Simulation summary

We ran r2SCAN+rVV10 shifted to the HSE06 gap on KZnPuCl6 in P-31c and found that its RI at 589 nm (polarization ⊥ c) is 1.69 and its RI at 589 nm (along c) is 1.65. We ran r2SCAN+rVV10 shifted to the HSE06 gap on C₇H₁₄AgF₃O₃S₄Si in P2₁ and found that its real part of the refractive index for E ∥ b at 589 nm is 1.72, its n(589 nm) at 27° from the a axis is 1.73 and its n (λ = 589 nm, E at 29° to c) is 1.76. We ran r2SCAN+rVV10 shifted to the HSE06 gap on Na₂B₂O₄(OH)₄·6H₂O in P-1 and found that its n (λ = 589 nm, E at 25° to c) is 1.46, its refractive index for 589 nm light polarised at an angle of 3° to the b-axis is 1.47 and its n(589 nm) at 27° from the a axis is 1.54. We ran r2SCAN shifted to the HSE06 gap + spin-orbit coupling on YBiO₂Se in P2₁/m and found that its real part of the refractive index for E ∥ b at 589 nm is 2.76, its refractive index at 589 nm for light polarized almost perpendicular to the bc plane is 2.79 and its n (λ = 589 nm, E at 3° to c) is 2.97. We ran r2SCAN+rVV10 shifted to the HSE06 gap on Rb₂Tl₂Se₃ in C2/m and found that its n(589 nm) at 49° from the a axis is 0.14, its n (λ = 589 nm, E at 23° to c) is 2.54 and its real part of the refractive index for E ∥ b at 589 nm is 3.03. We ran r2SCAN+U shifted to the HSE06 gap on CrSnF5 in Immm and found that its a-axis refractive index at 589 nm is 1.71, its real part of the refractive index for E ∥ b at 589 nm is 1.72 and its RI at 589 nm (along c) is 1.82. When AuO in P2₁/c is calculated with r2SCAN+rVV10 shifted to the HSE06 gap, the index of refraction for 589 nm light polarized perpendicular to the bc-plane is 2.56, the real part of the refractive index for E ∥ b at 589 nm is 4.82 and the RI at 589 nm (along c) is 5.51. When LiCN in Pnma is calculated with r2SCAN shifted to the HSE06 gap, the a-axis refractive index at 589 nm is 1.51, the real part of the refractive index for E ∥ b at 589 nm is 1.39 and the RI at 589 nm (along c) is 1.49. We ran r2SCAN+rVV10 shifted to the HSE06 gap on RbNaY2Cl8 in P2/m and found that its n(589 nm) at 34° from the a axis is 1.65, its real part of the refractive index for E ∥ b at 589 nm is 1.70 and its n (λ = 589 nm, E at 37° to c) is 1.73. We ran r2SCAN shifted to the HSE06 gap on Ca₉Ga₁₀Nb₂Si₆O₄₂ in P1 and found that its n (λ = 589 nm, E at 51° to c) is 1.87, its n (λ = 589 nm, E at 39° to c) is 1.93 and its n(589 nm) at 39° from the a axis is 2.05. When beta-NaOH·4H₂O is calculated with r2SCAN+rVV10 shifted to the HSE06 gap, the a-axis refractive index at 589 nm is 1.46, the real part of the refractive index for E ∥ b at 589 nm is 1.42 and the RI at 589 nm (along c) is 1.46. When C₁₀H₁₇N₃O₅ in P-1 is calculated with r2SCAN+rVV10 shifted to the HSE06 gap, the refractive index for 589 nm light polarised at an angle of 47° to the b-axis is 1.56, the n(589 nm) at 28° from the a axis is 1.72 and the n (λ = 589 nm, E at 12° to c) is 1.76.